## BrCl2I [Cm]
r2SCAN+D4 results
atomic volume: 32.1 Å³ per atom

## Cs2PtS2 [Immm]
GGA-PBE results
magnetic moment: 0.00 μB/atom

## Hf3N4Y [P-3m1]
r²SCAN results
ΔE_f: -1.90 eV atom⁻¹

## CrF3K [P3_121]
r2SCAN+U results
volumetric mass density: 3.37 g/cm3
signed distance to the hull of all other phases (positive above): 51 meV atom⁻¹